Calculated properties

PW91 gives CuO (space group #131) (+1.5% [110]/[001] shear strain) a density of states N(E) averaged over approximately EF ± 0.2 eV of 0.563 states/eV per atom and a Fermi velocity averaged over the Fermi surface of 2.916 10⁵ m/s.
DFT (PBEsol) gives Os (space group #194) a density of states N(E) averaged over approximately EF ± 0.2 eV of 0.575 states/eV per atom and a Fermi velocity averaged over the Fermi surface of 7.955 10⁵ m/s.
DFT (PBEsol) predicts that ReSeTe (space group #186) has a density of states N(E) averaged over approximately EF ± 0.2 eV of 0.804 states/eV per atom.
PBEsol+U predicts that MnFeAs2O6 (space group #8) has a density of states N(E) averaged over approximately EF ± 0.2 eV of 0.108 states/eV per atom, an electron spin polarization in an energy window around EF of 40.12 % and a maximum spin magnetic moment on a single atom of 4.365 μB.
DFT (PBEsol) predicts that CoNiSi2 (space group #31) (-1% isotropic strain within the (100) plane) has a density of states N(E) averaged over approximately EF ± 0.2 eV of 0.346 states/eV per atom.
PBE+D3(BJ) predicts that PbAl2TiO6 (space group #164) has a density of states N(E) averaged over approximately EF ± 0.2 eV of 0.410 states/eV per atom, an electron spin polarization in an energy window around EF of 50.14 % and a maximum spin magnetic moment on a single atom of 0.249 μB.
DFT (PBEsol) predicts that Mg2CdFeO4 (space group P4/mmm) has a density of states N(E) averaged over approximately EF ± 0.2 eV of 0.393 states/eV per atom, an electron spin polarization in an energy window around EF of -71.23 % and a maximum spin magnetic moment on a single atom of 2.869 μB.
DFT (PBE) predicts that LiCe2ZnIn2 (space group P-6m2) has a density of states N(E) averaged over approximately EF ± 0.2 eV of 1.810 states/eV per atom, an electron spin polarization in an energy window around EF of 64.53 % and a maximum spin magnetic moment on a single atom of 0.775 μB.
DFT (PBE) gives TaNbAsP (space group Imm2) (-3% biaxial strain in the (001) plane, other dimensions held) a density of states N(E) averaged over approximately EF ± 0.2 eV of 0.137 states/eV per atom, a strain-induced change in total energy of 47.79 meV atom⁻¹ and a direction-averaged in-plane stress σip (positive for tension) of -16.05 GPa.
PW91 gives Hf3Mo2N5 (space group Immm) a density of states N(E) averaged over approximately EF ± 0.2 eV of 0.434 states/eV per atom.
DFT (r2SCAN) predicts that TiWGe (space group #189) (under an applied pressure of 6 GPa) has a density of states N(E) averaged over approximately EF ± 0.2 eV of 0.762 states/eV per atom.
revPBE gives Ti2V2Si3Ge (space group #6) a density of states N(E) averaged over approximately EF ± 0.2 eV of 0.694 states/eV per atom.